DFT results

Compound, Case, Theory, d(Mo–Cl) for the bond broken by the reaction [angstrom], Mayer bond order of the reaction's scissile Mo–Cl bond, d(H–O) for the bond broken by the reaction [angstrom], Mayer bond order of the reaction's scissile H–O bond, Mo-O internuclear distance for the bond formed in going from reactants to products [angstrom], Bond order (Mayer) of the Mo–O bond formed on going from reactants to products
reactant complex of the protolysis reaction MoO2Cl2 + CH3C(O)OH → MoO2(CH3C(O)O)Cl + HCl in the gas phase, in the singlet electronic state, ωB97X-D3(BJ), 2.33, 0.83, 0.98, 0.90, 2.38, 0.20